Simulation summary

[r2SCAN+U] Ba3ScTi2O9 (space group Cmcm, orthorhombic): rigidity modulus = 63 GPa, elastic modulus (E) = 164 GPa